First-principles data

HSE06 run on V3Cr2 (I4/mmm) finished: DOS within ~0.2 eV of E_F = 0.917 states/eV per atom
LDA run on TiTaSn, (001) thin film, ca. 7 Å thick, outermost tin exchanged for antimony finished: DOS within ~0.2 eV of E_F = 0.746 states/eV per atom